Calculations on the reaction Al(CH3CH(CH2)CH3)2(N(CH3)2)* → Al(CH3CH(CH2)CH3)(N(CH3)2)* + CH3CH(CH2)CH3* on Al-terminated Al3Ta(110) with harmonic transition-state theory on optB88-vdW//rev-vdW-DF2 (remark: the same calculation in rev-vdW-DF2 missed its lab check on barriers; the saddle is mainly another motion than the bond's breaking) yield a log10 of the forward rate constant in s⁻¹ (200 °C) of 11.8, a log10 of the forward rate constant in s⁻¹ (300 °C) of 11.9, a log10 of the forward rate constant in s⁻¹ (400 °C) of 12.1, a log10 of the backward rate constant in s⁻¹ (300 °C, per site at unit coverages) of 9.8 and a log10 of the reaction probability per collision from the gas (300 °C) of 0.0. Calculations on C–C bond scission (C2* → 2 C*) on the N–Ti-terminated (100) surface of TiN with harmonic transition-state theory on RPBE//rev-vdW-DF2 yield a log10 of the forward rate constant in s⁻¹ (200 °C) of -6.7, a log10 of the forward rate constant in s⁻¹ (300 °C) of -3.3, a log10 of the forward rate constant in s⁻¹ (400 °C) of -1.0 and a log10 of the backward rate constant in s⁻¹ (300 °C, per site at unit coverages) of 8.5. Calculations on the reaction Ir(MeCp)(chd)* + H* → Ir(chd)* + MeCpH* on Ir(111) (MeCpH: 1-methylcyclopentadiene, chd: 1,3-cyclohexadiene) with harmonic transition-state theory on r²SCAN+rVV10//rev-vdW-DF2 (remark: the same calculation in rev-vdW-DF2 missed its lab check on barriers; only an estimate, as no saddle converged) yield a log10 of the forward rate constant in s⁻¹ (200 °C, per site at unit coverages) of 2.2, a log10 of the forward rate constant in s⁻¹ (300 °C, per site at unit coverages) of 4.0, a log10 of the forward rate constant in s⁻¹ (400 °C, per site at unit coverages) of 5.3 and a log10 of the backward rate constant in s⁻¹ (300 °C, per site at unit coverages) of -18.5. Calculations on the dissociation of adsorbed COOH into adsorbed CO and OH on the Si-terminated NiSi2(111) surface with harmonic transition-state theory on optB88-vdW//rev-vdW-DF2 (remark: the same calculation in rev-vdW-DF2 missed its lab check on barriers) yield a log10 of the forward rate constant in s⁻¹ (200 °C) of 6.2, a log10 of the forward rate constant in s⁻¹ (300 °C) of 7.3, a log10 of the forward rate constant in s⁻¹ (400 °C) of 8.1 and a log10 of the backward rate constant in s⁻¹ (300 °C, per site at unit coverages) of 2.2. Calculations on the elementary step HCOOH* → HCOO* + H* on O-covered Mo(110) with 10.7 preadsorbed O atoms per nm² (lateral cell area: 1.12 nm²) with harmonic transition-state theory on rev-vdW-DF2 (remark: this method missed its lab check on clean surfaces' barriers; the layer rearranges into a lower form than its reference; the layer has a lower arrangement that the search missed; counts from the reactant's rearranged layer; the top may be too high, as its layer is in a higher form than the reactant's) yield a log10 of the forward rate constant in s⁻¹ (200 °C) of 3.8, a log10 of the forward rate constant in s⁻¹ (300 °C) of 5.5, a log10 of the forward rate constant in s⁻¹ (400 °C) of 6.6 and a log10 of the backward rate constant in s⁻¹ (300 °C, per site at unit coverages) of -4.9. Calculations on the surface reaction CH2CO_ads → CH2_ads + CO_ads over Ru(0001) with harmonic transition-state theory on optB88-vdW//rev-vdW-DF2 (remark: the same calculation in rev-vdW-DF2 missed its lab check on barriers; no saddle, as the path falls straight to the products) yield a log10 of the forward rate constant in s⁻¹ (200 °C) of 9.5, a log10 of the forward rate constant in s⁻¹ (300 °C) of 10.2, a log10 of the forward rate constant in s⁻¹ (400 °C) of 10.8, a log10 of the backward rate constant in s⁻¹ (300 °C, per site at unit coverages) of 2.7 and a log10 of the reaction probability per collision from the gas (300 °C) of 0.0. Calculations on the SiHI* → SiI* + H* step on the Si-terminated PtSi(011) slab (axes b < a < c) with harmonic transition-state theory on rev-vdW-DF2 (remark: this method missed its lab check on barriers) yield a log10 of the forward rate constant in s⁻¹ (200 °C) of 9.4, a log10 of the forward rate constant in s⁻¹ (300 °C) of 10.1, a log10 of the forward rate constant in s⁻¹ (400 °C) of 10.5 and a log10 of the backward rate constant in s⁻¹ (300 °C, per site at unit coverages) of 5.8. With harmonic transition-state theory on rev-vdW-DF2, we obtain for the reaction CH2CCHC* → CH2CCC* + H* on Co/Si-terminated CoSi(100) (remark: this method missed its lab check on barriers) a log10 of the forward rate constant in s⁻¹ (200 °C) of 2.1, a log10 of the forward rate constant in s⁻¹ (300 °C) of 4.0, a log10 of the forward rate constant in s⁻¹ (400 °C) of 5.4 and a log10 of the backward rate constant in s⁻¹ (300 °C, per site at unit coverages) of 8.6. Calculations on the reaction Cu(CH3N(CH3)CH2CH(CH2)O)* → Cu* + CH3N(CH3)CH2CH(CH2)O* on Al-terminated θ-CuAl2(001) with harmonic transition-state theory on RPBE//rev-vdW-DF2 yield a log10 of the forward rate constant in s⁻¹ (200 °C) of 6.0, a log10 of the forward rate constant in s⁻¹ (300 °C) of 7.1 and a log10 of the forward rate constant in s⁻¹ (400 °C) of 7.9. Calculations on HCO* → CH* + O* on Cu(111) with harmonic transition-state theory on RPBE//rev-vdW-DF2 yield a log10 of the forward rate constant in s⁻¹ (200 °C) of -6.0, a log10 of the forward rate constant in s⁻¹ (300 °C) of -2.8, a log10 of the forward rate constant in s⁻¹ (400 °C) of -0.6 and a log10 of the backward rate constant in s⁻¹ (300 °C, per site at unit coverages) of 5.2. Calculations on the reaction Al(CH3CH(CH2)CH3)Cl2* → AlCl2* + CH3CH(CH2)CH3* on Al-terminated Al3Ti(110) with harmonic transition-state theory on r²SCAN+rVV10//rev-vdW-DF2 (remark: the same calculation in rev-vdW-DF2 missed its lab check on barriers; the saddle has no imaginary mode on a rigid slab) yield a log10 of the forward rate constant in s⁻¹ (200 °C) of 7.7, a log10 of the forward rate constant in s⁻¹ (300 °C) of 8.5, a log10 of the forward rate constant in s⁻¹ (400 °C) of 9.0, a log10 of the backward rate constant in s⁻¹ (300 °C, per site at unit coverages) of 11.2 and a log10 of the reaction probability per collision from the gas (300 °C) of 0.0. Calculations on CNH2* → NH2* + C* on the Ni-terminated δ-Ni2Si(100) surface (b < a < c) with harmonic transition-state theory on rev-vdW-DF2 (remark: this method missed its lab check on barriers; the surface itself rearranges) yield a log10 of the forward rate constant in s⁻¹ (200 °C) of -0.5, a log10 of the forward rate constant in s⁻¹ (300 °C) of 1.8, a log10 of the forward rate constant in s⁻¹ (400 °C) of 3.5 and a log10 of the backward rate constant in s⁻¹ (300 °C, per site at unit coverages) of 1.3. Calculations on the CH2* → CH* + H* step on the Si-terminated IrSi(011) slab (axes b < a < c) with harmonic transition-state theory on RPBE//rev-vdW-DF2 yield a log10 of the forward rate constant in s⁻¹ (200 °C) of 0.8, a log10 of the forward rate constant in s⁻¹ (300 °C) of 2.9, a log10 of the forward rate constant in s⁻¹ (400 °C) of 4.5 and a log10 of the backward rate constant in s⁻¹ (300 °C, per site at unit coverages) of 9.3. Calculations on splitting of chemisorbed SiCl3 into adsorbed SiCl2 and a chlorine adatom on Si-terminated C54-type TiSi2(111) with harmonic transition-state theory on optB88-vdW//rev-vdW-DF2 (remark: the same calculation in rev-vdW-DF2 missed its lab check on barriers) yield a log10 of the forward rate constant in s⁻¹ (200 °C) of 10.6, a log10 of the forward rate constant in s⁻¹ (300 °C) of 10.9, a log10 of the forward rate constant in s⁻¹ (400 °C) of 11.2 and a log10 of the backward rate constant in s⁻¹ (300 °C, per site at unit coverages) of 11.8. With harmonic transition-state theory on optB88-vdW//rev-vdW-DF2, we obtain for the surface dissociation step CH3C(CH)CH2* + * → CH3C(CH)CH* + H* on Al/Sc-terminated Al3Sc(111) (remark: the same calculation in rev-vdW-DF2 missed its lab check on barriers) a log10 of the forward rate constant in s⁻¹ (200 °C) of 9.3, a log10 of the forward rate constant in s⁻¹ (300 °C) of 10.0, a log10 of the forward rate constant in s⁻¹ (400 °C) of 10.5 and a log10 of the backward rate constant in s⁻¹ (300 °C, per site at unit coverages) of 4.8. Calculations on the splitting of an adsorbed C2H2 molecule into 2 CH adspecies on Al/Ni-terminated NiAl(110) with harmonic transition-state theory on optB88-vdW//rev-vdW-DF2 (remark: the same calculation in rev-vdW-DF2 missed its lab check on barriers) yield a log10 of the forward rate constant in s⁻¹ (200 °C) of -1.8, a log10 of the forward rate constant in s⁻¹ (300 °C) of 0.8, a log10 of the forward rate constant in s⁻¹ (400 °C) of 2.7, a log10 of the backward rate constant in s⁻¹ (300 °C, per site at unit coverages) of 4.5 and a log10 of the reaction probability per collision from the gas (300 °C) of 0.0.